DFT results

According to RPBE//rev-vdW-DF2, the reaction Si2H6* → 2 SiH3* on Ni/Si-terminated NiSi(111) precovered with 1.9 (Cp) per nm² (surface cell area 1.54 nm²) (remark: only an estimate, as no saddle converged; the reactant is unbound in this method, so this means little) has an intrinsic activation energy of the surface step, from the adsorbed reactant of 0.64 eV.
According to r2SCAN, O trapped at a vacancy of Si in Ti3SiC2 (P63/mmc) (O next to 3 Ti, including the vacancy's formation, O taken from H2O with release of H2, removed Si referred to the pure element) (remark: not checked against measurements) has an E_sol (no ZPE) of 0.45 eV and a ZPE-corrected solution energy of 0.23 eV.
According to RPBE//rev-vdW-DF2, the bond-breaking step that turns adsorbed CNH2 into adsorbed CNH plus hydrogen adatom on Al/Ru-terminated RuAl(110) has an intrinsic activation energy of the surface step, from the adsorbed reactant of 1.41 eV.
At the BEEF-vdW on rev-vdW-DF2 geometries level, an ordered monolayer of the carboxylic acid C19H38O2 (R-COOH → RCOO* + H*, R = octadecyl, H* on a surface anion) on pristine GaN(10-10) (2-molecule cell, 4.06 molecules/nm²) (remark: not checked against measurements) shows an energy of reaction per attached molecule starting from the unfunctionalised substrate and the gas (negative if downhill) of -4.07 eV.
At the HSE06 level, the oxygen vacancy near the interface between Al2O3 and In-terminated InAs(001) (3.2 Å into the amorphous Al2O3 from interface 2, the lower cation-terminated (001) face of InAs against Al2O3, at a site bonded to 3 Al) (remark: one site in one model; one charge is only metastable; a nearby site is lower; a lower state of another sort isn't counted; this method missed its lab check) shows a thermodynamic charge transition level ε(+1/0) referenced to the InAs valence band maximum of 0.64 eV, a trap level (+1/0) below EC of InAs of -0.40 eV, a +1/0 CTL referenced to the VBM of amorphous Al2O3 of 2.62 eV and a depth of the (+1/0) defect level below the conduction band edge of amorphous Al2O3 of 2.82 eV.
According to r2SCAN, a Zn atom (bonded to 4 O; 3.51 Å from the defect) at an O vacancy holding one H (charge -1; as H on metal; the missing O was bonded to 1 In and 3 Zn; nearest metals Zn at 1.5 Å, Zn at 1.9 Å, In at 2.2 Å, Zn at 2.7 Å and Zn at 2.9 Å) in amorphous In-Zn oxide (In:Zn = 1:3) (remark: not checked against measurements; a learned potential made the glass; it may ionize in a larger cell; metals trap two of the electrons, and in HSE06 such forms are almost never as stable as charge +1; without the cell's charged background, about 0.2 eV higher per unit of positive charge; with the core hole its sign may differ) has an initial-state ΔBE(Zn 1s) vs. the Zn mean in the defect-free film of -0.28 eV and an initial-state ΔBE(Zn 1s) vs. the same atom without the defect of 0.03 eV.
According to HSE06, Sr_Sc in bixbyite scandium oxide (8a site, 6-fold coordinated by O, average neighbour distance 2.12 Å, with elemental reservoirs) (remark: a hybrid suits this metal reservoir poorly; not checked against measurements) has a ΔEf(q = +1) with the Fermi energy at the VBM of 4.87 eV.
According to PBEsol, a single N adatom on Ru(10-10) (remark: not checked against measurements) has an E_ads (vs. isolated atom, negative = bound) of -6.370 eV.